Li2La3AlTa2O12 (space group I41/acd) by hybrid DFT (HSE06) → formation energy -3.2 eV per atom
KFe10Ge4As (space group P4/m) by DFT (r2SCAN) → formation energy 0.0 eV per atom